Calculated properties

germanium carbide (Cmc21, no. 36) by r2SCAN meta-GGA (remark: doubtful) -> average electron effective mass 0.39 m0
As4Hf2Pd4Zr (I-42m, no. 121) by PBEsol+DMFT -> calculated VBM–CBM gap 0.4 eV
Ga2LaPdZn (I-4m2, no. 119), (100) surface plane, 8.7 Å slab by r2SCAN meta-GGA -> average nearest-neighbor distance 2.593 Å, z_max − z_min of the slab's atomic positions 6.961 Å, closest atom–atom distance 2.475 Å
CaGePd2Si (I4mm, no. 107), (100) surface plane, 6.3 Å slab by HSEsol+SOC -> workfunction 3.9 eV
Sr2H3NO6 (P-62m), Ba substituting for Sr, 1 in 4 by HSE06 hybrid DFT (remark: doubtful: it includes the strain energy of another functional's geometry) -> substitutional energy 0.2 eV
CoFe3Ta2 (R-3m, no. 166), O_i^0 center, 24 atoms/cell by r2SCAN meta-GGA -> maximum atomic displacement in the host lattice 0.300 Å
AlCo2Si, (110) surface slab, slab thickness of about 8 Å, indexed in the ordered cell, Al atoms nearest the surface replaced with In by vdW-DF-C09 -> electronic DOS in a window of about ±0.2 eV centered on the Fermi energy 0.797 states/eV per atom
AuInSSe (Cm, no. 8) by PBEsol+D3(BJ) -> electronic DOS in a window of about ±0.4 eV centered on the Fermi energy 0.247 states/eV per atom
rhombohedral neodymium oxyfluoride (R-3m, no. 166), (0001) surface plane, 19.5 Å slab by DFT (PBEsol) (remark: doubtful: the run may have ended in a false, metastable or unconverged electronic or spin state) -> electron affinity 3.8 eV
NbS3SeW (P3m1, no. 156), Sb_S center (site 2 of 6), substitution level 1/24 by BEEF-vdW (remark: doubtful: the cells may differ in a second way, such as a distortion that only some of them made, so their differences needn't come from the stated change) -> electronic DOS in a window of about ±0.4 eV centered on the Fermi energy 0.469 states/eV per atom
gittinsite (CaO7Si2Zr) by HSE06 hybrid DFT -> calculated largest gap near EF 6.606 eV, calculated HOMO-LUMO energy gap ΔEHL 6.606 eV
AsNbNi (Pnma, no. 62), (100) surface plane, 9.4 Å slab by HISS -> electronic DOS in a window of about ±0.2 eV centered on the Fermi energy 0.385 states/eV per atom
Cs2Pb2Se4Sr (C2/m, no. 12), (100) surface plane, 8.3 Å slab by HSE06 hybrid DFT -> E_surf 0.1 J/m²
O6Ti2W (P-31m, no. 162), (10-10) surface plane, 17.2 Å slab by HSEsol (remark: doubtful: this k-mesh is coarse for a metal) -> workfunction 3.2 eV
MgN2Zn2 (P-3m1, no. 164), (10-11) surface plane, 12.8 Å slab by HSE06 hybrid DFT -> E_surf 1.0 J/m²
stannite Cu2ZnSiTe4 (I-42m), Ag substituting for Si, 1 in 5 by vdW-DF2 (remark: doubtful: it includes the strain energy of another functional's geometry) -> substitutional energy 0.6 eV
Ru5Ni2 (R-3m), (11-20) surface, 6.6 Å film by r2SCAN meta-GGA -> workfunction 4.5 eV
InPt3Rh, (001) surface slab, ~8 Å slab cut parallel to {110} of the tetragonal parent structure, with Cd occupying the outermost In sites by HSE06 hybrid DFT -> calculated VBM–CBM gap 0.0 eV
Al2WZn (I-4m2, no. 119), Zr_W center, substitution level 1/9 by r2SCAN meta-GGA -> electronic DOS in a window of about ±0.4 eV centered on the Fermi energy 0.235 states/eV per atom
iron chromium sulfide (C2/m, no. 12), (001) surface plane, 15.3 Å slab by BEEF-vdW (remark: doubtful: it includes the strain energy of another functional's geometry) -> E_surf 1.6 J/m²
BiO3Sc (P21/c, no. 14), (001) surface plane, 7.5 Å slab by r2SCAN+rVV10 -> E_surf 0.7 J/m²
AgAu4Sn (C2/m, no. 12) by N12 -> electronic DOS in a window of about ±0.4 eV centered on the Fermi energy 0.273 states/eV per atom
LaSSbZn (R-3m, no. 166), P_Sb center, substitution level 1/8 by r2SCAN meta-GGA -> length of lattice vector a 4.578 Å, lattice parameter c 35.07 Å, average distance from the impurity site to the 4 nearest atoms 2.535 Å, volume change per atom -1.780 %
Co4Pt5Ni (P4/mmm) by MACE-MPA-0 (machine-learned potential) -> frequency of the lowest Γ-point optical mode (negative values denote imaginary frequencies) 46.45 cm⁻¹